Calculated properties

Ta4Ga2N in Pbam by HISS => density of electronic states g(E) within roughly 0.4 eV on either side of the Fermi level 0.272 states/eV per atom